First-principles data

At the HSE03 level, ordered Cs0.5K0.5TlSe2 in I422, tetragonal shows a cell volume per atom of 33.1 Å^3/atom.

At the r2SCAN level, the Y5Ag(1 0 1) surface in P4/mmm, tetragonal (13.6 Å thin film) shows a γ_surf of 1.15 J m⁻².

At the r2SCAN level, ordered In0.2Al0.8P0.8As0.2 in Imm2, orthorhombic shows a cell volume per atom of 22.0 Å^3/atom.

According to PBEsol, a neutral Si monovacancy (site 1 of 7) in Si7Ge2Sn5 in Cm, monoclinic (pure-element reservoirs, 42-atom supercell) (remark: doubtful) has an energy of formation of 1.19 eV.